Calculations on CaAu2Ge2 (space group #139) with r²SCAN yield an elastic shear modulus of 22 GPa and a tensile modulus of 60 GPa.
Calculations on LiAgAu2Ti2O6 (space group Cmcm) with r²SCAN yield an elastic shear modulus of 47 GPa and a tensile modulus of 127 GPa.
With r²SCAN, we obtain for ordered Zr0.25Ti0.75Si (space group #59) an elastic shear modulus of 95 GPa and a tensile modulus of 236 GPa.
Calculations on NbVO4 (space group Cmmm) with r²SCAN yield an elastic shear modulus of 99 GPa and a tensile modulus of 259 GPa.
Calculations on Cu16Hg8Si7PoTe32 (space group #111) with r²SCAN yield an elastic shear modulus of 21 GPa and a tensile modulus of 56 GPa.
Calculations on LaCu3 (space group #51) with r2SCAN+rVV10 yield an elastic shear modulus of 31 GPa and a tensile modulus of 82 GPa.
With r²SCAN, we obtain for Pt2PbTe (space group #187) an elastic shear modulus of 29 GPa and a tensile modulus of 80 GPa.
Calculations on BiAlSn2O8 (space group #71) with r²SCAN yield an elastic shear modulus of 93 GPa and a tensile modulus of 241 GPa.
With r²SCAN, we obtain for K2PbZnO4 (space group #13) an elastic shear modulus of 38 GPa and a tensile modulus of 100 GPa.
Calculations on ordered Mg0.75Cd0.25BeH4 (space group #81) with r²SCAN yield an elastic shear modulus of 10 GPa and a tensile modulus of 23 GPa.
Calculations on K24Ir8O33 (space group Fmm2) with r²SCAN yield an elastic shear modulus of 20 GPa and a tensile modulus of 51 GPa.
Calculations on CuAlTe2 (copper aluminum ditelluride) (space group #115) with r2SCAN+rVV10 yield an elastic shear modulus of 27 GPa and a tensile modulus of 70 GPa.
With r²SCAN, we obtain for Hf2WC3 (space group #12) an elastic shear modulus of 197 GPa and a tensile modulus of 481 GPa.
Calculations on Co3Al2O6 (space group #12) with r2SCAN+U yield an elastic shear modulus of 93 GPa and a tensile modulus of 235 GPa.
With r2SCAN+rVV10, we obtain for Mg5Al2Te4Se4 (space group #119) an elastic shear modulus of 15 GPa and a tensile modulus of 40 GPa.
Calculations on Tl2NbV5O16 (space group P21/m) with r²SCAN yield an elastic shear modulus of 13 GPa and a tensile modulus of 33 GPa.
Calculations on LiCd3InS5 (space group #6) with r2SCAN+rVV10 yield an elastic shear modulus of 15 GPa and a tensile modulus of 41 GPa.
Calculations on BaZr2As (space group #63) with r²SCAN yield an elastic shear modulus of 13 GPa and a tensile modulus of 33 GPa.
Calculations on Pd6InBi11 (space group #8) with r²SCAN yield an elastic shear modulus of 18 GPa and a tensile modulus of 50 GPa.
With r²SCAN, we obtain for Ti3ON3 (space group I-43m) an elastic shear modulus of 125 GPa and a tensile modulus of 304 GPa.
With GGA-PBEsol, we obtain for YPa3N4 (space group #129) an elastic shear modulus of 100 GPa and a tensile modulus of 262 GPa.
With r²SCAN, we obtain for Ti3Au4C2 (space group #164) an elastic shear modulus of 67 GPa and a tensile modulus of 177 GPa.
With r²SCAN, we obtain for YNb3O6 (space group #182) an elastic shear modulus of 104 GPa and a tensile modulus of 261 GPa.
With r²SCAN, we obtain for LiScTe2 (space group #166) an elastic shear modulus of 24 GPa and a tensile modulus of 58 GPa.
Calculations on KTl3MnV2TeO12 (space group #1) with r2SCAN+rVV10 yield an elastic shear modulus of 16 GPa and a tensile modulus of 42 GPa.
Calculations on Sn(SeO4)2 (space group P-3) with r2SCAN+rVV10 yield an elastic shear modulus of 27 GPa and a tensile modulus of 66 GPa.
With r²SCAN, we obtain for Ca2WTeO8 (space group Pnc2) an elastic shear modulus of 40 GPa and a tensile modulus of 106 GPa.
With LDA, we obtain for MAB phase Mo2AlB2 (space group #65) an elastic shear modulus of 148 GPa and a tensile modulus of 373 GPa.
With r2SCAN+rVV10, we obtain for RbLa4Sb2AsTe2 (space group #160) an elastic shear modulus of 24 GPa and a tensile modulus of 62 GPa.
With r2SCAN+U+rVV10, we obtain for MoSiO5 (space group #85) an elastic shear modulus of 59 GPa and a tensile modulus of 131 GPa.
Calculations on rock-salt ScC (space group Fm-3m) with r²SCAN yield an elastic shear modulus of 77 GPa and a tensile modulus of 198 GPa.
With r²SCAN, we obtain for PbHfO4 (space group P21212) an elastic shear modulus of 56 GPa and a tensile modulus of 147 GPa.